Within DFT (r2SCAN), tetragonal Ti4NbNi in P4/mmm is found to have a field gradient Vzz (Nb) of -0.64 ×10²¹ V/m², a field gradient's asymmetry (Nb) of 0.00, a quadrupole coupling size (Nb) of 4.96 MHz, a highest NQR line (Nb) of 0.826 MHz, a field gradient Vzz (Ni) of -1.14 ×10²¹ V/m² and a field gradient's asymmetry (Ni) of 0.00.